With r2SCANh, we obtain for the Ni_Pd defect in L12 Pd3Sn (4.17% Ni) (remark: doubtful) a net spin moment of the cell of 0.249 μB and a largest spin moment on one atom of 0.158 μB.
With WC, we obtain for the (0001) surface of Rh3Ga2Al2 (space group R-3m) (20.2 Å film) (remark: doubtful: it includes the strain energy of another functional's geometry) a surface energy of 1.29 J/m².
With N12, we obtain for the InGa4As4Sb(100) surface (space group Imm2) (4.1 Å film) a computed band gap of 1.07 eV.
With PBEsol, we obtain for the Mo3Co2NiSi3(11-20) surface (space group P3m1) (3.8 Å film) a density of states within about 0.2 eV of the Fermi level of 0.855 states/eV per atom, a spin polarisation near the Fermi level of -3.65 % and a largest spin moment on one atom of 0.921 μB.
Calculations on the (11-20) surface of Cr2C (space group R-3m) (5.5 Å film) with PBEsol yield a surface energy of 3.74 J/m².
Calculations on SrAu2ZnAl (space group F222) with PET-OMat-S (machine-learned potential) yield a volume of 22.0 Å³ per atom.
Calculations on the V_Br (q = 0) defect (site 1 of 2) in Na2YTlBr6 (space group R3) (40-atom cell) with r2SCAN yield a net spin moment of the cell of 1 μB and a largest spin moment on one atom of 0.164 μB.
Calculations on the I_S defect in Cu2ZnSiS2Se2 (space group C2) (1 in 8) with LDA yield a computed widest gap near the Fermi level of 0.476 eV and a computed gap between filled and empty levels of 0.000 eV.
With HSE06+D3, we obtain for ordered P2Se0.5S2.5 (space group P1) a computed band gap of 3.09 eV.
Calculations on Mg6Y6PdPtAg2Al2 (space group P-6) with PBEsol yield a formation energy of -0.48 eV per atom.
Calculations on a two-dimensional crystal of Hf3TiS2Se6 (space group C2/m) (1 layer) with r2SCAN+D3(BJ) yield a formation energy of -1.48 eV per atom.
Calculations on the MgCu6Zn6(10-11) surface (space group P6/mmm) (11.4 Å film) with BEEF-vdW (remark: doubtful) yield a density of states within about 0.2 eV of the Fermi level of 0.335 states/eV per atom.
Calculations on the Nb4Mo(101) surface (space group I4/m) (8.8 Å film) with HISS yield a work function of 3.57 eV.
Calculations on MnFe2Ni (space group R-3m) with HISS yield a computed band gap of 0.00 eV.
Calculations on Hf3TiS4Se4 (space group P-3m1) with r2SCAN+D3(BJ) yield a lattice constant a of 3.642 Å and a lattice constant c of 24.02 Å.
Calculations on V5Cr3 (space group P4/mmm) with HSE12s yield a computed band gap of 0.00 eV.